Calculated properties

GFN1-xTB (tight binding) run on MoSSe (P-6m2), biaxial ε∥ = -1.5%, (0001) plane (remark: doubtful: it relaxed to a cell whose proportions differ from the given one's by over 8%) finished: hole mass (harmonic mean over directions) = 1.531 m_e, energy relative to the unstrained cell = 4.630 meV/atom, mean in-plane stress, positive in tension = -2.669 GPa